Within PBE, the (11-20) face of CuPt-ordered Ga2PAs (4.0 Å thick) is found to have an ionization energy of 5.40 eV.
Within PBEsol, the (001) face of orthorhombic ScLaO3 [No. 62] (5.6 Å thick) is found to have an ionization energy of 5.60 eV.